* InGaZnO4 (amorphous, quench rate = 3 K/ps), Zn atom (bonded to 4 O; 2.87 Å from the defect) at an O vacancy holding two H (charge 0; as two H on metals; the missing O was bonded to 2 In and 1 Zn; nearest metals In at 2.0 Å, In at 2.1 Å, Zn at 2.2 Å, Ga at 2.9 Å and Zn at 3.3 Å): r²SCAN (remark: not checked against measurements; a learned potential made the glass; with the core hole its sign may differ) initial-state contribution to the Zn 1s binding energy shift from the average over Zn atoms in the defect-free film 0.56 eV, initial-state chemical shift of the Zn 1s XPS binding energy from the same atom's defect-free value 0.20 eV
* aqueous half-reaction [MoOF(OH)2(H2O)2] + e⁻ ⇌ [MoF(OH)4(H2O)]⁻: ωB97M-V/SMD//B3LYP-D4 with 12 explicit outer waters (remark: the method's mean absolute error on like measurements is 0.19 V) standard reduction potential E° versus the standard hydrogen electrode -0.64 V
* methylated amorphous SiO2 with 2.8 Si-CH3/nm² and 1.4 OH/nm² (model of SiOCH), reaction O-H* + RuO4 → O-RuO3(OH)*, 1.45 nm² slab cell, gas phase at 10 Pa: transition-state theory on HSE06-D3(BJ)//r²SCAN+rVV10 (remark: r2SCAN+rVV10 missed its lab check on sticking probabilities; a lower, reacted state exists; one patch of a glass that a learned potential made; the slab may have a lower form; with estimated vibrations) base-10 logarithm of the unimolecular rate constant from the adsorbed state in s⁻¹ at 250 °C -2.3
* Ru2Al3 (space group I4/mmm, #139), 0.2 at.% Al-rich: r²SCAN + transition-state theory with r²SCAN vibrations (remark: this method missed its lab check on diffusion in compounds; uses lower magnetic states in which it wasn't relaxed; a lower path may exist) local Arrhenius slope −kB ∂ln D/∂(1/T) at 300 °C for net-transport, non-tracer D of Ru within the basal plane 3.19 eV, log10 D of Ru (D in cm²/s, net transport, not tracer) at 100 °C, perpendicular to the c axis -48.3, log10 D of Ru (D in cm²/s, net transport, not tracer) at 300 °C, perpendicular to the c axis -33.3, log10 D of Ru (D in cm²/s, net transport, not tracer) at 400 °C, perpendicular to the c axis -29.1, D0,⟂c(Ru), net-transport diffusion coefficient, not tracer 6e-06 cm²/s, basal-plane activation volume ΔV* of the net-transport diffusion coefficient of Ru (not the tracer coefficient) 0.72 atomic volumes
* a single Cu adatom on one layer of pseudomorphic Pd on Mo(110): RPBE (remark: not checked against measurements; the added element's arrangement is assumed) Ea for hopping along the fast-diffusion direction 0.231 eV
* monoclinic HfO2, F substitutional on O, 4e site, 3 Hf + 1 O neighbors, mean distance 2.19 Å: DD-RSH-CAM F–Hf nearest-neighbour bond length for charge +1 2.14 Å, off-center displacement of F (charge state +1) 0.07 Å, F–Hf nearest-neighbour bond length for charge 0 2.18 Å, off-center displacement of F (charge state 0) 0.06 Å, F–Hf nearest-neighbour bond length for charge -1 2.12 Å, off-center displacement of F (charge state -1) 0.32 Å
* the gas-phase dissociative ionization e⁻ + GaCpCl2 → GaCl2⁺ + Cp + 2 e⁻: B2GP-PLYP-D3(BJ)//ωB97X-D3(BJ) (remark: not checked against measurements) 0 K thermochemical threshold energy 10.86 eV
* bare W(110), reaction [CH3O3S]* + Hf(NMe2)4 → NMe2* + [CH3O3S]Hf(NMe2)3* (Hf(NMe2)4 = tetrakis(dimethylamido)hafnium) at a full inhibitor layer of methanesulfonic acid (bound by MeSO3H → CH3SO3* + ½ H2; 6.1 per nm²), less one molecule per cell,, 1.48 nm² cell: rev-vdW-DF2//r²SCAN+rVV10 (remark: not checked against measurements; a lower path may exist; an unconfirmed saddle) saddle-point energy relative to the isolated reactants 1.82 eV
* single Ir adatom on a clean TiN(111) slab terminated by Ti: transition-state theory on rev-vdW-DF2 (remark: the same calculation in r2SCAN+rVV10 missed its lab check on barriers; the program warned about an electronic state) adatom hop rate per path along the easy diffusion direction at 25 °C 9e+06 s⁻¹, adatom hop rate per path along the easy diffusion direction at 100 °C 1e+08 s⁻¹, adatom hop rate per path along the easy diffusion direction at 250 °C 1.6e+09 s⁻¹, adatom hop rate per path along the easy diffusion direction at 400 °C 7.6e+09 s⁻¹
* OCHNCH(O)CO adsorbed on Cu(111): rev-vdW-DF2 (remark: some starts fell apart, so it may be short-lived) shortest interfacial C–Cu bond, adsorbate C to surface Cu 2.04 Å, shortest interfacial O–Cu bond, adsorbate O to surface Cu 1.99 Å, shortest interfacial N–Cu bond, adsorbate N to surface Cu 1.93 Å, longest intra-adsorbate O-C bond length 1.37 Å, carbon–carbon bond length in the adsorbate 1.64 Å, C–H bond distance in the adsorbate 1.11 Å
* chd ligand loss on Ru(10-15) (RuO(chd)* → RuO* + chd*), chd: 1,3-cyclohexadiene: rev-vdW-DF2 (remark: this method puts whole depositions too far uphill) energy of reaction with all species adsorbed separately -0.45 eV
* the second transition state in the aqueous cleavage of the Si-O bond of Si(OSiH3)3-OH (a cluster model of SiO2) by NH3, 3 further explicit waters, etchant at 1 mol/L, associative path; at this point: Si-O forms: B3LYP-D4/C-PCM Si-O bond distance (bond to the leaving group) 1.718 Å, modulus of the imaginary frequency ωi 72 cm⁻¹, forming Si–O bond distance 2.460 Å, entering group–reaction centre–leaving group angle 80 degrees
* AlMe2Cl on clean Al(111), associative (non-dissociative) adsorption at 0.91 nm⁻²: RPA@PBEsol//r²SCAN+rVV10 (remark: not checked against measurements; counts from the monomer, though the vapour can be largely dimers) adsorption energy (negative if bound) -0.58 eV
* Si27C18O45H54 model of organosilicate glass (SiCOH) with a methyl-to-silicon ratio of 2:3, reaction Si-O + CH3OH → Si-OCH3 + H-O of one molecule with one Si-O bond, one site chosen for a low-lying TS, d(Si–O) = 1.63 Å, ∠Si–O–Si = 134°, 4 O on the attacked Si, 2 Si on the leaving O: PBE0-D3(BJ) on r²SCAN+rVV10 geometries (remark: the same calculation in r2SCAN+rVV10 missed its lab check on reaction energies; the glass is a bond-switching model) reaction energy ΔE referenced to the isolated molecule and the bare glass, negative if favorable -0.44 eV
* In–Sb bond cleavage in InCl2(H2O)-SbH2 (a cluster model of InSb) by H3PO4 in aqueous solution, plus 3 explicit H2O, etchant conc. 1 M, route beginning with attachment of the incoming group to the metal: r²SCAN-D4/SMD//B3LYP-D4 (remark: this method missed its lab check; includes the metal's uptake of water; the metal may hold too few waters) G_rel of the reactant complex (RC) at 25 °C, with the infinitely separated reactants set to zero 11.6 kJ/mol, free energy of the In–O bond-forming transition state TS1 relative to the isolated reactants at 25 °C 16.1 kJ/mol, Gibbs free energy at 25 °C of intermediate Int1 (after the metal binds a new ligand other than water, before bond cleavage) referenced to the infinitely separated reactants -15.1 kJ/mol, TS2 free energy vs. free reactants (2 H transfers, 25 °C) 83.9 kJ/mol, ΔG of the second intermediate vs. separated reactants (bond intact, new ligand other than H2O on the metal, 25 °C) 32.3 kJ/mol, Gibbs free energy change from the isolated reactants to transition state 3 (indium–antimony bond scission) at 25 °C 44.4 kJ/mol
* WO3 (space group P21/c), Ga on W's site: r²SCAN (remark: this charge state isn't settled) Bader charge on Ga for defect charge state q = +2 2.07 e, Bader charge on Ga for defect charge state q = +1 2.09 e, Bader charge on Ga for defect charge state q = 0 2.10 e, Bader charge on Ga for defect charge state q = -3 2.11 e
* Si(100)-(2×1), with one H on each dimer atom, etch step H(g) → H (on the site's own Si), with the surface's Ge-Si parted (the first reaction of H• near the Si-Ge dimer bond of (*Ge)2(*GeH)SiH; Ge in place of three of the site's Si neighbours), 1.18 nm² cell: r²SCAN+rVV10 product-state length of the new Si-H bond 1.50 Å
* HCl-adsorbed bixbyite In2O3(111) (10.1 HCl/nm², initially bare), reaction HCl(g) → HCl(surface, split or whole), in-plane supercell area: 1.78 nm2: RPBE//r²SCAN+rVV10 (remark: not checked against measurements; a rebuilt layer, which a real surface needn't reach) cumulative average reaction energy up to this coverage, starting from zero -0.78 eV, coverage-averaged reaction energy, 6.8 nm⁻² → this coverage -0.40 eV
* reaction intermediate of RhCl(CO)2 + H2 → RhH2Cl(CO)2 (oxidative addition, gas phase), singlet, both breaking and forming bonds present: ωB97X-D3(BJ) bond length d_H–H of the cleaving bond 0.81 Å, Mayer bond order of the breaking H–H bond 0.73, d(Rh–H) for the bond formed by the reaction 1.81 Å, Mayer bond order (MBO) of the Rh–H bond created during the reaction 0.28
* alpha-Al2O3 (space group R-3c, #167), H–La complex (H(i)–La(Al)), charge +1, C1 symmetry, atom: the defect's H, with 1 O as neighbours: r²SCAN single-atom spring constant k_max along the stiffest direction with all other atoms clamped 39.7 eV/Å², on-site IFC (intermediate axis, other atoms fixed) 5.20 eV/Å², on-site force constant along the softest direction (all other atoms fixed) 1.65 eV/Å², harmonic ZPE(H) − ZPE(D) 90 meV
* a-In–Ga–Zn–O with cation ratio In:Ga:Zn = 3:1:2, O atom (bonded to 1 In, 1 Ga and 1 Zn; 3.04 Å from the defect) at an O vacancy (charge 0; the missing O was bonded to 2 In, 1 Ga and 1 Zn; nearest metals In at 1.5 Å, In at 1.7 Å, Ga at 2.3 Å, Zn at 2.9 Å and Ga at 3.4 Å): LAK on r²SCAN geometries (remark: such values missed their lab check; a learned potential made the glass; includes a lasting rearrangement of the glass) ¹⁷O QCC (C_Q) 4.73 MHz
* the gas-phase dissociative electron attachment e⁻ + SiBr(OMe) → Si(OMe)⁻ + Br: ωB97M-V//ωB97X-D3(BJ) (remark: not checked against measurements) 0 K thermochemical threshold energy 3.61 eV
* PtAl (space group P213), free-standing 0.69 nm thick (110) film, 12 atomic layers, both faces Al-terminated and cut 0.65 Å above the next Al/Pt layer, 300 K, current along [001]: PBEsol on rescaled r²SCAN geometries (remark: not checked against measurements) width-normalized ballistic conductance 5.21 G₀/nm, G_ballistic/A 0.587 ×10¹⁵ S/m², Sharvin conductance per unit area relative to the bulk value 2.81, relative conductivity σ/σ_bulk (constant-τ approximation, same τ for both) 2.03
* a-In–Ga–Zn–O with cation ratio In:Ga:Zn = 10:1:1, In atom (neighbours O at 2.01, 2.09, 2.09, 2.41 and 2.41 Å; nearest metal In at 3.14 Å; 2.48 Å from the defect) at an O vacancy (charge +2; the missing O was bonded to 2 In, 1 Ga and 1 Zn; nearest metals Zn at 1.9 Å, In at 2.3 Å, In at 2.5 Å, Ga at 2.5 Å and Ga at 3.6 Å): r²SCAN ΔSCF (remark: not checked against measurements; a learned potential made the glass; without the cell's charged background, about 0.2 eV higher per unit of positive charge) In 3d XPS binding energy shift vs. the mean over In atoms in the defect-free film 0.56 eV
* amorphous In-Ga-Zn oxide (In:Ga:Zn = 1:1:4), In atom (bonded to 5 O at 2.08 to 2.31 Å), defect-free, quenched sample 2: r²SCAN with semicore states (remark: such values missed their lab check, which had only other elements; a learned potential made the glass) ¹¹⁵In quadrupolar coupling constant C_Q -234 MHz
* reaction Rh(EtCp)(CO)2* + O* → Rh(cyclo[C(CHCH3)CHCHCHCH])(CO)2* + OH* on Rh(111): RPBE//rev-vdW-DF2 (remark: this method puts whole depositions too far uphill; a ligand is bound by another atom than usual) energy of reaction with all species adsorbed separately 0.37 eV
* the reaction CNH2* → CNH* + H* on Co/Si-terminated CoSi(100): optB88-vdW//rev-vdW-DF2 (remark: not checked against measurements) energy of reaction with all species adsorbed separately -0.17 eV
* gas-phase dissociative ionization e⁻ + MoMeF3 → MoF3 + CH3⁺ + 2 e⁻: CCSD(T)//ωB97X-D3(BJ) (remark: not checked against measurements) 0 K thermochemical threshold energy 12.05 eV
* NbAs (space group I4_1md, #109), free-standing (112) slab, 0.68 nm thick,, 6-atomic-layer slab, asymmetrically terminated, topmost layer Nb: r²SCAN (remark: magnetic here, unlike the bulk, perhaps spuriously; functionals differ widely on its moments) maximum magnetic moment per atomic site 0.94 μ_B, minimum local magnetic moment (negative if antiparallel to the largest) -0.06 μ_B, sum of local magnetic moments per 12-atom cell 3.14 μ_B
* a-In–Ga–Zn–O with cation ratio In:Ga:Zn = 4:2:3, In atom (bonded to 5 O and 1 H; to 5 O without the defect; 1.98 Å from the defect) at an O vacancy holding one H (charge -1; as H on metal; the missing O was bonded to 2 In and 1 Zn; nearest metals In at 1.7 Å, In at 2.1 Å, Zn at 2.1 Å, In at 3.4 Å and In at 3.5 Å): r²SCAN (remark: not checked against measurements; a learned potential made the glass; metals trap two of the electrons, and in HSE06 such forms are almost never as stable as charge +1; without the cell's charged background, about 0.2 eV higher per unit of positive charge; with the core hole its sign may differ) initial-state contribution to the In 1s binding energy shift from the average over In atoms in the defect-free film -0.03 eV, initial-state chemical shift of the In 1s XPS binding energy from the same atom's defect-free value 0.07 eV
* a-In–Ga–Zn–O with cation ratio In:Ga:Zn = 1:1:2, O atom (bonded to 1 In, 1 Ga and 1 Zn; 3.76 Å from the defect) at interstitial H (charge -1; as a hydroxyl; nearest metals In at 2.5 Å, In at 2.6 Å, In at 2.8 Å, Zn at 2.8 Å and Ga at 3.0 Å): r²SCAN (remark: such values missed their lab check; a learned potential made the glass; metals trap two of the electrons, and in HSE06 such forms are almost never as stable as charge +1; includes a lasting rearrangement of the glass) ¹⁷O QCC (C_Q) 4.33 MHz, electric-field-gradient (EFG) asymmetry η 0.63
* unsupported (001) nanosheet comprising 8 cationic layers of orthorhombic Pca21-ZrO2, polar along c, added OH⁻/H⁺ ion pairs at 1 per 27 Å² cell, anion on the positive face and cation on the negative: r²SCAN+rVV10 (remark: not checked against measurements) interlayer spacing between cation layers 1 and 2 (numbered from the positively polarized surface) 2.445 Å, interlayer spacing between cation layers 2 and 3 (numbered from the positively polarized surface) 2.529 Å, interlayer spacing between cation layers 3 and 4 (numbered from the positively polarized surface) 2.532 Å, interlayer spacing between cation layers 4 and 5 (numbered from the positively polarized surface) 2.541 Å, interlayer spacing between cation layers 5 and 6 (numbered from the positively polarized surface) 2.539 Å, interlayer spacing between cation layers 6 and 7 (numbered from the positively polarized surface) 2.558 Å